Computed values

We ran SCAN+rVV10 on a neutral Hf vacancy (site 4 of 5) in Hf12ZrAl3 in P4/mmm (32-atom cell) and found that its electronic DOS in a window of about ±0.4 eV centered on the Fermi energy is 0.975 states/eV per atom. We ran vdW-DF-C09 on a neutral Pb-on-Zr antisite (5-fold site) in Zr5Pb3 in P63/mcm (32-atom cell) and found that its electronic DOS in a window of about ±0.4 eV centered on the Fermi energy is 0.756 states/eV per atom. We ran optB88-vdW on Li substituting for Mg (13-fold site) in Mg4CuIn in C2/c (1 in 16) and found that its electronic DOS in a window of about ±0.4 eV centered on the Fermi energy is 0.360 states/eV per atom. When Ta6Mo5Co in Immm is calculated with DFT-HSE06, the electronic DOS in a window of about ±0.4 eV centered on the Fermi energy is 0.458 states/eV per atom. When Ta2Ru3In in P4/mmm is calculated with DFT-PBEsol, the electronic DOS in a window of about ±0.4 eV centered on the Fermi energy is 0.767 states/eV per atom. We ran MS0 on a neutral Zn-on-Au antisite (next to 1 Au and 11 Zn) in Au3Zn13 in Amm2 (32-atom cell) and found that its electronic DOS in a window of about ±0.4 eV centered on the Fermi energy is 0.284 states/eV per atom. When the neutral barium vacancy in BaMg₆Sn₂ in P4/mmm (36-atom cell) is calculated with DFT-HSE06 (remark: doubtful), the electronic DOS in a window of about ±0.4 eV centered on the Fermi energy is 0.320 states/eV per atom. We ran v2-sregTM on TiPtAu in I4mm and found that its electronic DOS in a window of about ±0.4 eV centered on the Fermi energy is 0.458 states/eV per atom. We ran DFT (LDA) on an indium-for-germanium substitution (site 1 of 3) in Pt₂Ni₁₂Ge₇ in P6̄ (1 in 14) and found that its electronic DOS in a window of about ±0.4 eV centered on the Fermi energy is 0.520 states/eV per atom. We ran DFT-PBEsol on a selenium-for-sulfur substitution (next to 4 Ba and 2 La) in Ba₅La₃S₈ in R3̄m (1 in 16) and found that its electronic DOS in a window of about ±0.4 eV centered on the Fermi energy is 0.340 states/eV per atom. We ran DFT-PBEsol on Na₂RaAs₂ in I4/mmm and found that its electronic DOS in a window of about ±0.4 eV centered on the Fermi energy is 0.263 states/eV per atom. When a neutral Y vacancy in Y2Ni4Ga3Si in P-4m2 (30-atom cell) is calculated with v2-sregTM, the electronic DOS in a window of about ±0.4 eV centered on the Fermi energy is 0.631 states/eV per atom.